First-principles data

When rhombohedral In1 N2 Sc1 in R3̄m ([0001] axis strained uniaxially by -4.5%) is calculated with RPBE, the calculated energy gap is 2.0 eV.

When wurtzite AlP in P63mc (+2% biaxial strain in the (0001) plane, other dimensions held) is calculated with HSE06@PBE, the calculated energy gap is 2.6 eV. When unstrained AlP (phase not stated) is measured, the band gap is 2.5 eV (at 0 or 4 K).

When cubic SrTiO₃ ([001] axis strained uniaxially by -1%) is calculated with GW (G0W0@PBE), the calculated energy gap is 3.3 eV. Measurements on unstrained SrTiO3 (Pm-3m) find a band gap of 3.2 eV (bulk).

When rhombohedral Ge1 N4 Si2 in R3m (at 10 gigapascals) is calculated with HSE06@PBE, the calculated energy gap is 4.1 eV.

When La2FeAlO6 in R-3 (+1.6% biaxial strain in the (0001) plane, other dimensions held) is calculated with GGA-PBE, the calculated energy gap is 0.4 eV.

We ran MS2 on SnGe3Te4 in Pm (remark: doubtful: the gap is so narrow that the bands may be crossed or inverted) and found that its calculated energy gap is 0.1 eV.

We ran GGA-PBE on hexagonal Ag3 Mg1 in P6₃/mmc (cell parameters taken from MgCd₃) and found that its calculated energy gap is 0.0 eV.

When monoclinic Hf1 O4 Ti1 in P2/c is calculated with WC, the calculated energy gap is 3.1 eV. In the lab, Hf1 O4 Ti1 (orthorhombic, Pbcn) shows an optical gap of 3.42 eV (film, annealed, indirect allowed transition, XPS Hf:Ti 0.38:0.62, optical absorption).